amorphous In-Zn oxide (In:Zn = 1:2), In atom (bonded to 5 O; 3.20 Å from the defect) at an O vacancy holding one H (charge +1; as H on metal; the missing O was bonded to 5 Zn; nearest metals Zn at 1.9 Å, Zn at 2.0 Å, Zn at 2.1 Å, Zn at 2.4 Å and Zn at 2.5 Å) by HSE06 on r2SCAN geometries (remark: such values missed their lab check, which had only other elements; a learned potential made the glass) → C_Q (e²qQ/h) of ¹¹⁵In -170 MHz
amorphous In-Zn oxide (In:Zn = 2:1), In atom (bonded to 5 O; 3.90 Å from the defect) at interstitial H (charge -1; as H on metal; nearest metals Zn at 1.7 Å, In at 2.0 Å, Zn at 2.5 Å, In at 3.1 Å and In at 3.3 Å) by DFT-r2SCAN (remark: such values missed their lab check, which had only other elements; a learned potential made the glass; usually not the lowest form at this charge; includes a lasting rearrangement of the glass) → C_Q (e²qQ/h) of ¹¹⁵In 189 MHz, asymmetry parameter η of the electric field gradient tensor 0.66
a-In-Zn-O (cation ratio In:Zn = 1:5), In atom (bonded to 5 O at 2.08 to 2.28 Å), quenched sample no. 5, free of defects by DFT-r2SCAN (remark: such values missed their lab check, which had only other elements; a learned potential made the glass) → C_Q (e²qQ/h) of ¹¹⁵In 335 MHz, asymmetry parameter η of the electric field gradient tensor 0.62
amorphous In-Ga-Zn-O (In:Ga:Zn = 4:1:1), In atom (bonded to 6 O; 3.27 Å from the defect) at interstitial H (charge -1; as H on metal; nearest metals Ga at 1.6 Å, In at 2.0 Å, In at 3.1 Å, In at 3.3 Å and In at 3.4 Å) by LAK on r2SCAN geometries (remark: such values missed their lab check, which had only other elements; a learned potential made the glass; usually not the lowest form at this charge; includes a lasting rearrangement of the glass) → C_Q (e²qQ/h) of ¹¹⁵In -138 MHz